According to Boltzmann equation in PET-MAD, on a structure that the potential relaxed and DFT didn't, Hg2ZnTe2Br2 (I212121) (temperature: 300) has an off-diagonal share of the lattice thermal conductivity at room temperature in an MLIP-based BTE calculation of 25 %, a Γ_4ph/Γ_total of heat-carrying modes (300 K, BTE, ML potential) of 24 % and a MFP below which phonons contribute 50% of κ_lat at room temperature (ML potential, BTE) of 12.6 nm.
According to Boltzmann equation in PET-MAD, on a structure that the potential relaxed and DFT didn't, Hf₂N₂Te (P6₃/mmc) (temperature: 300) has an off-diagonal share of the lattice thermal conductivity at room temperature in an MLIP-based BTE calculation of 1 %, a Γ_4ph/Γ_total of heat-carrying modes (300 K, BTE, ML potential) of 9 % and a MFP below which phonons contribute 50% of κ_lat at room temperature (ML potential, BTE) of 23.5 nm.
According to Boltzmann equation in PET-OMat, on a structure that the potential relaxed and DFT didn't, Rb₄UO₅ (I4) (temperature: 300) has an off-diagonal share of the lattice thermal conductivity at room temperature in an MLIP-based BTE calculation of 9 %, a Γ_4ph/Γ_total of heat-carrying modes (300 K, BTE, ML potential) of 12 % and a MFP below which phonons contribute 50% of κ_lat at room temperature (ML potential, BTE) of 21.7 nm.
At the Boltzmann equation in PET-MAD, on a structure that the potential relaxed and DFT didn't level, TiSnO₄ (I4₁md) (temperature: 300) shows an off-diagonal share of the lattice thermal conductivity at room temperature in an MLIP-based BTE calculation of 16 %, a Γ_4ph/Γ_total of heat-carrying modes (300 K, BTE, ML potential) of 20 % and a MFP below which phonons contribute 50% of κ_lat at room temperature (ML potential, BTE) of 7.2 nm.
According to Boltzmann equation in PET-MAD, on a structure that the potential relaxed and DFT didn't, NaAg₃O₂ (Ibam) (temperature: 300) has an off-diagonal share of the lattice thermal conductivity at room temperature in an MLIP-based BTE calculation of 7 %, a Γ_4ph/Γ_total of heat-carrying modes (300 K, BTE, ML potential) of 22 % and a MFP below which phonons contribute 50% of κ_lat at room temperature (ML potential, BTE) of 10.9 nm.
At the Boltzmann equation in PET-MAD, on a structure that the potential relaxed and DFT didn't level, Na₂CaGeO₄ (Pmn2₁) (temperature: 300) shows an off-diagonal share of the lattice thermal conductivity at room temperature in an MLIP-based BTE calculation of 16 %, a Γ_4ph/Γ_total of heat-carrying modes (300 K, BTE, ML potential) of 8 % and a MFP below which phonons contribute 50% of κ_lat at room temperature (ML potential, BTE) of 5.8 nm.
At the Boltzmann equation in PET-MAD, on a structure that the potential relaxed and DFT didn't level, Ag₂InGaS₄ (I4̄) (temperature: 300) shows an off-diagonal share of the lattice thermal conductivity at room temperature in an MLIP-based BTE calculation of 16 %, a Γ_4ph/Γ_total of heat-carrying modes (300 K, BTE, ML potential) of 33 % and a MFP below which phonons contribute 50% of κ_lat at room temperature (ML potential, BTE) of 11.3 nm.
At the Boltzmann equation in PET-MAD, on a structure that the potential relaxed and DFT didn't level, delafossite silver cobalt oxide (R3̄m) (temperature: 300) shows an off-diagonal share of the lattice thermal conductivity at room temperature in an MLIP-based BTE calculation of 0.0 %, a Γ_4ph/Γ_total of heat-carrying modes (300 K, BTE, ML potential) of 9 % and a MFP below which phonons contribute 50% of κ_lat at room temperature (ML potential, BTE) of 83.2 nm.
According to Boltzmann equation in PET-OMat, on a structure that the potential relaxed and DFT didn't, LaHoO₂Te (P4/nmm) (temperature: 300) has an off-diagonal share of the lattice thermal conductivity at room temperature in an MLIP-based BTE calculation of 2 %, a Γ_4ph/Γ_total of heat-carrying modes (300 K, BTE, ML potential) of 7 % and a MFP below which phonons contribute 50% of κ_lat at room temperature (ML potential, BTE) of 19.1 nm.
At the Boltzmann equation in PET-OMat, on a structure that the potential relaxed and DFT didn't level, Sm₂CuAsSe₂ (R3m) (temperature: 300) shows an off-diagonal share of the lattice thermal conductivity at room temperature in an MLIP-based BTE calculation of 5 %, a Γ_4ph/Γ_total of heat-carrying modes (300 K, BTE, ML potential) of 9 % and a MFP below which phonons contribute 50% of κ_lat at room temperature (ML potential, BTE) of 50.2 nm.
At the Boltzmann equation in PET-MAD, on a structure that the potential relaxed and DFT didn't level, AlRhO3 (R3c) (temperature: 300) shows an off-diagonal share of the lattice thermal conductivity at room temperature in an MLIP-based BTE calculation of 1 %, a Γ_4ph/Γ_total of heat-carrying modes (300 K, BTE, ML potential) of 2 % and a MFP below which phonons contribute 50% of κ_lat at room temperature (ML potential, BTE) of 93.8 nm.
According to Boltzmann equation in PET-MAD, on a structure that the potential relaxed and DFT didn't, SrAl₂As₂ (P6₃/mmc) (temperature: 300, grain: 50) has an off-diagonal share of the lattice thermal conductivity at room temperature in an MLIP-based BTE calculation of 1 %, a Γ_4ph/Γ_total of heat-carrying modes (300 K, BTE, ML potential) of 8 %, a MFP below which phonons contribute 50% of κ_lat at room temperature (ML potential, BTE) of 46.3 nm, a lattice thermal conductivity along the a axis at room temperature from the Boltzmann transport equation with a machine learning interatomic potential of 12.78 W m-1 K-1, a κ_lat along the b axis at room temperature from the phonon Boltzmann equation with a machine-learned potential of 12.78 W m-1 K-1 and a phonon thermal conductivity along the c axis at room temperature from the BTE with an ML potential of 7.87 W m-1 K-1.
According to Boltzmann equation in PET-MAD, on a structure that the potential relaxed and DFT didn't, NaBaBi (P6̄2m) (temperature: 300) has an off-diagonal share of the lattice thermal conductivity at room temperature in an MLIP-based BTE calculation of 5 %, a Γ_4ph/Γ_total of heat-carrying modes (300 K, BTE, ML potential) of 15 % and a MFP below which phonons contribute 50% of κ_lat at room temperature (ML potential, BTE) of 21.2 nm.
According to Boltzmann equation in PET-MAD, on a structure that the potential relaxed and DFT didn't, Rb3PSe4 (R3c) (temperature: 300) has an off-diagonal share of the lattice thermal conductivity at room temperature in an MLIP-based BTE calculation of 53 %, a Γ_4ph/Γ_total of heat-carrying modes (300 K, BTE, ML potential) of 22 % and a MFP below which phonons contribute 50% of κ_lat at room temperature (ML potential, BTE) of 1.3 nm.
According to Boltzmann equation in PET-MAD, on a structure that the potential relaxed and DFT didn't, La₂GeI₂ (P3̄m1) (temperature: 300) has an off-diagonal share of the lattice thermal conductivity at room temperature in an MLIP-based BTE calculation of 1 %, a Γ_4ph/Γ_total of heat-carrying modes (300 K, BTE, ML potential) of 8 % and a MFP below which phonons contribute 50% of κ_lat at room temperature (ML potential, BTE) of 42.7 nm.
At the Boltzmann equation in PET-OMat, on a structure that the potential relaxed and DFT didn't level, VRuAs (F4̄3m) (temperature: 300) shows an off-diagonal share of the lattice thermal conductivity at room temperature in an MLIP-based BTE calculation of 1 %, a Γ_4ph/Γ_total of heat-carrying modes (300 K, BTE, ML potential) of 5 % and a MFP below which phonons contribute 50% of κ_lat at room temperature (ML potential, BTE) of 60.4 nm.